Simulation summary

Q: What does r2SCAN meta-GGA give for Al-doped Σ11 (113)[1-10] symmetric tilt grain boundary in fcc Cu (solute replacing Cu at 1.2 Å from the GB plane, coverage of 1 atom per 0.85 nm²) (remark: this method missed its lab check)?
A: The segregation energy ΔE_seg from a bulk Cu substitutional site (negative if bound) is 0.00 eV.

Q: What does r2SCAN meta-GGA give for wurtzite-type BeO (stress-free, single domain) (remark: not checked against measurements)?
A: The piezoelectric modulus d33 is 0.6 pm/V, the piezoelectric modulus d31 is -0.3 pm/V, the piezoelectric modulus d15 is -0.2 pm/V and the effective d33,f of a film clamped by its substrate, along c is 0.47 pm/V.

Task: estimate the r2SCAN ΔSCF result for a Zn atom (neighbours O at 1.90, 1.96, 1.99 and 2.13 Å; nearest metal Ga at 2.72 Å; 2.5 Å from the defect) at interstitial H (charge +1; as a hydroxyl; nearest metals In at 2.5 Å, Zn at 2.5 Å, In at 2.7 Å, In at 2.7 Å and Zn at 2.7 Å) in non-crystalline In–Ga–Zn oxide with [In]:[Ga]:[Zn] = 1:1:2 (remark: not checked against measurements; a learned potential made the glass; without the cell's charged background, about 0.2 eV higher per unit of positive charge).
Answer: Zn 2p binding energy relative to the average for zinc in the defect-free film 0.43 eV

Q: What does optB88-vdW//rev-vdW-DF2 give for AlBr* dissociation to Al* and Br* on Al-terminated Al₃Ti(110) (remark: this method puts whole depositions too far uphill)?
A: The ΔE_rxn (species adsorbed separately) is 0.22 eV.